DFT results

PBEsol+D3 gives the (010) face of Ag₂CaGeF₈ (Cmmm) (slab thickness = 11.4 Å) (remark: doubtful: it includes the strain energy of another functional's geometry) a surface energy per unit area of 0.19 J m⁻².

MACE-MPA-0 (machine-learned potential) predicts that a neutral C interstitial in Ti5Ru6Al (Immm) (24-atom cell, from the pure elements) has a formation energy E_f of 1.75 eV.

PBEsol+DMFT predicts that Pt₂FeW (I4/mmm) has a maximum dynamically screened moment of a d shell in the paramagnetic state of 1.767 μB and an instantaneous d-shell moment (maximum over sites) of 2.311 μB.

HSE06@PBE gives the (010) face of barium disulfide (C2/c) (slab thickness = 4.7 Å) a conduction band minimum below the vacuum level of 2.79 eV.

BEEF-vdW predicts that Ir-site Pt in AuIr₂Ti₂ (P4/mbm) (1 out of 12) has a DOS within ~0.4 eV of E_F of 0.642 states/eV per atom.

HSE predicts that Zn₂Ag₇Ca₃ (C2/m) has a DOS within ~0.4 eV of E_F of 0.409 states/eV per atom.

OFR2 predicts that N-site Si (next to 4 Sc and 2 Y) in InSc₆YN₈ (C2/m) (1 out of 16) (remark: doubtful: it includes the strain energy of another functional's geometry) has a ΔE_sub of 7.31 eV.

WC predicts that Zn₆HfSc₅ (Cmmm) (remark: doubtful: it includes the strain energy of another functional's geometry) has a formation energy from the elements of -0.31 eV per atom.

r²SCAN gives Ga₃NiPt₄La₂ (P-4m2) a DOS within ~0.4 eV of E_F of 0.606 states/eV per atom.

r²SCAN predicts that the (100) face of GaZn₂AgS₄ (I-42m) (slab thickness = 13.7 Å) has a conduction band minimum below the vacuum level of 4.65 eV.

AM05 gives Ba-site Ca in AuSrBa₂ (P4/mmm) (1 out of 16) a DOS within ~0.4 eV of E_F of 1.052 states/eV per atom.

SOGGA gives the (101) face of Ni₅HfSc₄ (P4/mmm) (slab thickness = 9.2 Å) (remark: doubtful: it includes the strain energy of another functional's geometry) a surface energy per unit area of 2.12 J m⁻².

LDA gives Cs2Cd2Br5Cl (I4/mmm) (remark: doubtful: it includes the strain energy of another functional's geometry) an alloy formation enthalpy from the Pm-3m parent compounds CsCdCl₃ and CsCdBr₃ of 3.159 meV atom⁻¹.

r²SCAN predicts that Pb3S2Se (C2/c) has a unit cell dimension a of 7.412 angstrom, a length of lattice vector b of 12.82 angstrom and a c-axis length of 7.427 angstrom.

LDA gives the (11-20) face of ordered Y₂AgIn₀.₅Ga₀.₅ (R-3m) (slab thickness = 12.8 Å) an electron work function of 3.83 eV.

PET-OMat-S (machine-learned potential) predicts that Cr₃RbCs₂Se₆ (Cm) has a bulk modulus B of 42 GPa.